Q: What does r2SCAN+rVV10 give for rhombohedral antimony(III) telluride in R-3m, No. 166 (+1.6% uniaxial strain along [1-100], other dimensions held)?
A: The calculated smallest direct gap is 0.243 eV.

Task: estimate the HSE06 result for BaMgPH in P6_3mc, No. 186.
Answer: calculated smallest direct gap 2.369 eV

Q: What does mTASK give for RbBrCl2 in P6_3/mmc, No. 194?
A: The calculated smallest direct gap is 3.648 eV.

Task: estimate the HSE06 result for ordered PbS0.6Se0.4 in R-3m, No. 166 (-4.5% uniaxial strain along [0001]).
Answer: calculated smallest direct gap 0.715 eV, energy relative to the unstrained cell 9.299 meV/atom and uniaxial stress, positive in tension -2.272 GPa

Task: estimate the HSE06 result for SrSnSe2 in R-3m.
Answer: calculated smallest direct gap 1.630 eV and hole mass (harmonic mean over directions) 0.336 m_e

Task: estimate the HISS result for Li2CuAsS4 in I-42m, No. 121.
Answer: calculated smallest direct gap 3.079 eV

Q: What does HSE06 give for CsAlSeS in Ama2, No. 40 (+1% uniaxial strain along [001])?
A: The calculated smallest direct gap is 3.952 eV.

Q: What does HSE06 give for In2Ga2P3As in Cmm2?
A: The calculated smallest direct gap is 1.479 eV.

Q: What does HSE06 give for K2TlTaSe4 in I-42m (-3.6% biaxial strain in the (001) plane)?
A: The calculated smallest direct gap is 2.824 eV.

Q: What does HSEsol give for NaTlSe2S in Cm?
A: The calculated smallest direct gap is 1.551 eV and the hole mass (harmonic mean over directions) is 0.617 m_e.

Task: estimate the LDA result for B3PAsSb in Cm, No. 8 (+1.6% uniaxial strain along [100]).
Answer: calculated smallest direct gap 0.962 eV

Q: What does r2SCAN+D3(BJ) give for HF in Cmc21 (at 1 GPa)?
A: The calculated smallest direct gap is 8.911 eV.